KInS2 (space group C2/c) was studied in vdW-DF3-opt2, where its formation energy from the elements equals -1.0 eV per atom.
Heusler Ru2HfSn (space group #225) was studied in vdW-DF2, where its formation energy from the elements equals -0.5 eV per atom.
Tl6SeI4 (space group #128) was studied in rev-vdW-DF2, where its formation energy from the elements equals -0.6 eV per atom. As measured, Tl6SeI4 (P4/mnc) has a formation enthalpy of -609.7 kJ/mol (298 K, EMF).
In2Te3 (space group #44) was studied in optB88-vdW, where its formation energy from the elements equals -0.3 eV per atom. Experimentally, In2Te3 (F-43m) has a formation enthalpy of -47.4 kcal/mol (298 K, combustion calorimetry).